AuFeIBr3 (P1)
functional: GGA-PBEsol
magnetic moment per atom: 0.00 μ_B/atom

Ir4Mn (C2/m), under 2 GPa pressure
functional: GGA-PBEsol
magnetic moment per atom: 0.00 μ_B/atom

Cu2CoGaSe4 (I-42m)
functional: HSE
magnetic moment per atom: 0.25 μ_B/atom

Ta2VO6 (P4_2/mnm), +2% (100) biaxial strain, out-of-plane dimension fixed
functional: HSE
remark: not the ground state
magnetic moment per atom: 0.33 μ_B/atom